Simulation summary

Within r²SCAN+U+rVV10, MnPdCl6 (manganese palladium chloride) (P-31m) is found to have an energy above the convex hull of 53 meV per atom and a mass density of 3.16 g/cm^3.

scheelite SrWO4 (I41/a) was studied in r2SCAN meta-GGA, where its electron density-of-states effective mass equals 3.7 m_e, its conduction-band effective DOS at 300 K equals 1.8e+20 cm^-3, its E_CB2 − E_CB1 equals 0.01 eV, its hole eff. mass equals 3.6 m_e, its hole density-of-states effective mass equals 6.7 m_e and its effective density of states for holes at T = 300 K equals 4.3e+20 cm^-3.

MgIr5Zn6 (Immm) was studied in r2SCAN meta-GGA, where its imaginary dielectric function ε2 (interband only) at 3 eV equals 11 and its imaginary dielectric function ε2 (interband only) at 5 eV equals 6.3.

Within r²SCAN+U+rVV10, Rb3FeBr5 (rubidium iron bromide) (Ibam) is found to have an electron density-of-states effective mass of 22 m_e, a conduction-band effective DOS at 300 K of 2.6e+21 cm^-3, an energy distance to the next-lowest conduction band with the same spin orientation of 0.25 eV, a hole eff. mass of 48 m_e, a hole density-of-states effective mass of 18 m_e and an effective density of states for holes at T = 300 K of 1.9e+21 cm^-3.

Nb2VAlB8 (niobium vanadium aluminum boride) (P6/mmm) was studied in r2SCAN meta-GGA, where its calculated bandgap equals 0.0 eV.

237Np Mössbauer spectroscopy of Na3BiNp2Se6 (sodium bismuth neptunium selenide) (C2/m) was studied in r²SCAN+rVV10, where its Np Mössbauer isomer shift with respect to NpAl2 equals 24 mm/s.

the Zr-Ti-Co compound ZrTiCo11 (Imm2) was studied in r2SCAN meta-GGA, where its ρλ along the worst axis equals 19.1 ×10⁻¹⁶ Ω m² and its degree of spin polarization of the current equals 55 %.

Within r2SCAN meta-GGA, Mg2Rh3P (magnesium rhodium phosphide) (R-3m) is found to have a Rh-4d N(EF) per eV per Rh atom of 0.64 and a P-3p N(EF) per eV per P atom of 0.28.

Na2Mg2F7 (sodium magnesium fluoride) (Fd-3m) was studied in HSE06 hybrid DFT, where its calculated energy gap for one spin direction equals 9.51 eV.

the La-Mg-Zn compound LaMg9Zn2 (I41/amd) was studied in r2SCAN meta-GGA, where its La-5d N(EF) per eV per La atom equals 1.54, its La-4f N(EF) per eV per La atom equals 0.11 and its Zn-3d N(EF) per eV per Zn atom equals 0.004.

Within r2SCAN meta-GGA, Ca2NiIr3Sb4 (calcium nickel iridium antimonide) (P-4m2) is found to have an average volume per atom of 21 A^3/atom.

the Zr-Ni-Al compound Zr2NiAl2 (C2/c) was studied in r2SCAN meta-GGA, where its average Bader volume of Zr equals 16.5 Å^3, its average Bader volume of Ni equals 23.1 Å^3 and its average Bader volume of Al equals 15.7 Å^3.

Within r²SCAN+U, ScTiO3 (scandium titanium oxide) (R-3) is found to have an average spin moment per Ti atom including induced moments of 1 μ_B.

C15H12BF4N3O (P-1) was studied in r²SCAN+rVV10, where its conduction-band effective mass at 2° from [1−1−1] equals 1.8 m_e and its conduction-band effective mass at 20° from [101] equals 12 m_e.

Within r2SCAN meta-GGA, Nb2Ni3Ga (Fmmm) is found to have a ρλ along the worst axis of 19.4 ×10⁻¹⁶ Ω m².

Within r²SCAN+rVV10, Na3Li3MgBr8 (sodium lithium magnesium bromide) (R-3m) is found to have an electron effective mass in the ab plane of 0.35 m_e and an electron mass parallel to the c-axis of 0.34 m_e.

BaSb(PO4)2 (P-3) was studied in r2SCAN meta-GGA, where its electron effective mass in the ab plane equals 2.3 m_e and its electron mass parallel to the c-axis equals 22 m_e.

Within r²SCAN+rVV10, C10H17N3O5 (P-1) is found to have a heat of formation of -0.4 eV/atom.

Within r2SCAN meta-GGA, HfZr2Ni3PdAs4 (Pm) is found to have a calculated E_gap with SO coupling of 0.00 eV.

Within r2SCAN meta-GGA, ScB2C (Pbam) is found to have an elastic stiffness constant C44 of 131 GPa, an elastic stiffness constant C55 of 114 GPa and an elastic stiffness constant C66 of 203 GPa.

Within r2SCAN meta-GGA, Sr2PdPt3Ge4 (strontium palladium platinum germanide) (P-4m2) is found to have a DOS(EF) (with SOC) of 0.42 per eV per atom.

CuMg2InSe4 (copper magnesium indium selenide) (Cm) was studied in r²SCAN+rVV10, where its pressure derivative of the band gap equals 53.6 meV/GPa, its calculated derivative of the band gap with respect to ln V equals -2.96 eV, its calculated V(∂Eg^dir/∂V) equals -2.96 eV and its bulk modulus of elasticity equals 55.3 GPa.

Within r²SCAN+rVV10, TlGeAsO4 (P21/m) is found to have a n(O 2p) per atom summed over filled states of 4.9 and a band center ε_2p − E_VBM of occupied O states of -3.15 eV.

Eu2SF2 (P-3m1) was studied in r2SCAN meta-GGA, where its electron effective mass m* equals 0.88 m_e.

C3H4LiN7O (P-1) was studied in r²SCAN+rVV10, where its dNN(O–H) equals 1.00 Å, its dNN(C–H) equals 1.08 Å, its dNN(C–N) equals 1.31 Å, its N–N nearest-neighbor distance equals 1.31 Å and its dNN(Li–O) equals 1.96 Å.

Ba2PdPt3Sb4 (barium palladium platinum antimonide) (P-4m2) was studied in HSE06 hybrid DFT, where its calculated bandgap equals 0.0 eV.

Tc2H (technetium hydride) (P-3m1) was studied in r2SCAN meta-GGA, where its imaginary dielectric function ε2 (interband only) at 3 eV equals 32 and its imaginary dielectric function ε2 (interband only) at 5 eV equals 12.

Within r2SCAN meta-GGA, the Mg-Ni-Zn compound Mg3Ni2Zn (Fd-3m) is found to have a n(Ni 3d) per atom summed over filled states of 9.1, a normalized first moment of the occupied Ni 3d projected density of states about EF of -1.62 eV, a n(Zn 3d) per atom summed over filled states of 10 and a normalized first moment of the occupied Zn 3d projected density of states about EF of -7.36 eV.

ScSeBr (Pmmn) was studied in r²SCAN+rVV10, where its hole density-of-states effective mass equals 1.2 m_e, its effective density of states for holes at T = 300 K equals 3.4e+19 cm^-3 and its VB1–VB2 splitting equals 0.18 eV.

Ba3Bi2O6 (barium bismuth oxide) (I4/mmm) was studied in HSE06 hybrid DFT, where its calculated bandgap equals 1.1 eV.

ScCu2P2 (P-3m1) was studied in r2SCAN meta-GGA, where its Sc-3d N(EF) per eV per Sc atom equals 0.31, its Cu-3d N(EF) per eV per Cu atom equals 0.27 and its P-3p N(EF) per eV per P atom equals 0.52.

Within r²SCAN+rVV10, Sc12Os3Br16 (scandium osmium bromide) (P-1) is found to have an average Bader volume of Sc of 11.5 Å^3, an average Bader volume of Os of 31.2 Å^3 and an average Bader volume of Br of 37.8 Å^3.